Calculated properties

According to LDA, LaAuSb2 (P4/nmm) has a longitudinal speed of sound of 3.57 km/s, a transverse speed of sound of 1.86 km/s and a Debye temperature of 211 K.